First-principles data

Task: estimate the r2SCAN meta-GGA result for the (1 1 0) surface of Al4CON2 (No. 121) (Al2CO-terminated, with Al2N2 beneath, from the bulk band edges).
Answer: electron affinity 3.44 eV

Task: estimate the r2SCAN meta-GGA result for the (110) surface of MgZn2F6 (P42/mnm) (ending in 3 F over Mg2Zn4F6, from the bulk band edges).
Answer: electron affinity 3.98 eV

Task: estimate the r2SCAN+rVV10 result for the (0 0 1) surface of In5AuTe8 (No. 5) (Te-terminated, with AuIn beneath, from the bulk band edges).
Answer: electron affinity 4.95 eV

Task: estimate the r2SCAN meta-GGA result for the (210) surface of Gd2TiO5 (Pnma) (ending in 3 O over O, from the bulk band edges).
Answer: electron affinity 2.65 eV

Task: estimate the r2SCAN+rVV10 result for the (110) surface of AgHg2InS4 (I-42m) (ending in AgInS2 over Hg2S2, from the bulk band edges).
Answer: electron affinity 5.44 eV

Task: estimate the r2SCAN meta-GGA result for the (0 1 0) surface of gallium monoxide (No. 44) (terminated by a half-occupied layer of O, with Ga beneath, from the bulk band edges).
Answer: electron affinity 5.01 eV

Q: What does r2SCAN meta-GGA give for the (100) surface of Ba2Cu2ThS5 (C2/m) (ending in Ba over S, from the bulk band edges)?
A: The electron affinity is 2.78 eV.

Q: What does HSE06 hybrid DFT give for the (1 3 1) surface of VCa5O6 (No. 12) (VCa5O6-terminated, with VCa5O6 beneath, from the bulk band edges)?
A: The electron affinity is -0.58 eV.

Task: estimate the r2SCAN meta-GGA result for the (1 -1 0) surface of Cu8Sr16O23 (No. 2) (Sr8O8-terminated, with Cu8O7 beneath, from the bulk band edges).
Answer: electron affinity 1.35 eV

Q: What does HSE06 hybrid DFT give for the (1 1 -1) surface of Sn9TiO20 (No. 12) (terminated by 5 O, with TiSn4 beneath, from the bulk band edges)?
A: The electron affinity is 5.84 eV.

Q: What does r2SCAN meta-GGA give for the (-1 1 1) surface of NiCu4Si2S7 (No. 1) (S-terminated, with Ni beneath, from the bulk band edges)?
A: The electron affinity is 5.58 eV.

Q: What does r2SCAN meta-GGA give for the (010) surface of marcasite FeTe2 (Pnnm) (ending in Te over Fe, from the bulk band edges)?
A: The electron affinity is 4.30 eV.